{"formula": "an isolated pair of neutral Br and Bi atoms", "case": "lowest electronic state found, relative to the separate atoms", "xc": "scalar-relativistic MP2", "remark": "not checked against measurements; lacks spin-orbit coupling, which matters here", "E_int at R = 1.8 Å [eV]": 8.260, "E_int at R = 2 Å [eV]": 1.708, "E_int at R = 2.2 Å [eV]": -1.200, "E_int at R = 2.4 Å [eV]": -2.295}